Computed values

4H-SiC(0001), with one H on each top Si atom, etch step (*C)3Si• + PF5(g) → (*C)3SiF + PF4(g) (the dangling bond taking F from PF5), 0.98 nm² cell | r²SCAN+rVV10 (remark: on the hexagonally stacked one of this polytype's two terraces) | Si-F distance at the transition state (a bond that the reaction forms): 2.27 Å | fluorine–phosphorus separation in the transition state for the bond that breaks: 1.71 angstrom | TS imag. freq. (lower limit): 375 cm-1